Calculated properties

According to PW91, VTi3C2N2 (Cm, No. 8) (-2.4% equibiaxial strain in (001)) has a calculated band gap Eg of 0.0 eV.
According to PBEsol0, ScYN2 (P4/mmm) (on the lattice of ScInN2) (remark: doubtful: the step to a band edge, which was taken from another method's bands, may not hold here) has a calculated band gap Eg of 1.5 eV.